Calculated properties

ωB97X-D3(BJ) predicts that gaseous La(NHMe)3⁺ (doublet, rearranged, cation of: tris(methylamido)lanthanum) has a charge on the La atom from Hirshfeld population analysis (HPA) of 1.04 e and a Hirshfeld spin population on the La atom of 0.02. rev-vdW-DF2 predicts that the reaction Hf(NH2)CpCl2* → Hf(NH2)Cl2* + (Cp)* on Hf/N-terminated HfN(100) (remark: close to its periodic image, so may depend on the cell's size) has a Hf–C distance in the transition state, breaking bond of 3.58 Å, an imaginary frequency of the transition state (magnitude, rigid slab) of 75 1/cm, a net Bader charge on the adsorbate in the activated complex of -1.09 e and a ZPE correction to the forward barrier of -0.11 eV. harmonic transition-state theory on RPBE//rev-vdW-DF2 gives CH$_2$CH* → C$_2$H$_2$* + H* on Rh(100) a log10 of the rate constant of the forward reaction in s⁻¹ at 200 °C of 12.5, a log10 of the rate constant of the forward reaction in s⁻¹ at 300 °C of 12.6, a log10 of the rate constant of the forward reaction in s⁻¹ at 400 °C of 12.7 and a log10 k$_b$ (s⁻¹ per site, unit coverages) at 300 °C of 6.8. hybrid DFT (HSE06) gives a sulfur antisite on the zinc site in sphalerite (zinc(II) sulfide) (lowest-energy configuration for each charge state) (remark: not checked against measurements) a (+1/0) charge transition level above the VBM of 0.74 eV, a pressure derivative of the (+1/0) level position above the valence-band maximum of -36 meV/GPa and a pressure derivative of the (+1/0) level depth below the conduction-band minimum of 99 meV/GPa. r2SCAN+rVV10 gives monoclinic ZrO$_2$ (P21/c) alloyed with Ba and Nb at 6.25% and 12.5% of the metal sites, respectively (relaxed lattice parameters and positions (zero stress), one Zr$_{26}$Nb$_4$Ba$_2$O$_{64}$ SQS, no configurational averaging) (remark: not checked against measurements) a min(a$_{pc}$, b$_{pc}$, c$_{pc}$) of 5.174 Å, a b$_{pc}$ (a$_{pc}$ ≤ b$_{pc}$ ≤ c$_{pc}$) of 5.244 Å and a longest pseudocubic lattice constant of 5.307 Å. RPBE gives an isolated Au adatom on Co(0001) under 1.5% biaxial compressive strain a shortest interatomic distance to Co at the equilibrium adsorption site (lowest in energy) of 2.59 Å, an adatom height at the lowest-energy site, relative to the outermost atom of the clean surface of 2.17 Å, an atoms-in-molecules (AIM) charge at the lowest-energy site of -0.31 e, a Hirshfeld spin moment (absolute value) of the adsorbed atom at its global-minimum adsorption site of 0.11 μB and an E(hcp) − E(fcc) of -0.023 eV. LAK on r2SCAN geometries gives an O atom (bonded to 2 Ga and 1 Zn; 2.69 Å from the defect) at an O vacancy holding one H (charge +1; as H on metal; the missing O was bonded to 3 Ga; nearest metals Ga at 1.6 Å, Ga at 2.2 Å, Ga at 2.7 Å, Zn at 3.2 Å and Ga at 3.5 Å) in a-Ga-Zn-O (cation ratio Ga:Zn = 2:1) (remark: such values missed their lab check; a learned potential made the glass) a ¹⁷O quadrupolar coupling constant C_Q of 3.76 MHz. RPBE on rescaled rev-vdW-DF2 geometries predicts that S substituting for one Zr atom at a depth of 4.3 Å in Si-terminated ZrSi$_2$(021) (axes c < a < b, S relaxes off the site) (remark: the same calculation in rev-vdW-DF2 missed its lab check on pure metals) has a S_Zr defect formation energy with chemical potentials from gas-phase H$_2$S minus H$_2$ for S and the elemental solid for Zr of 4.71 eV and a segregation energy relative to the equivalent site 4.6 Å below the surface (negative if this site is favored) of 0.35 eV.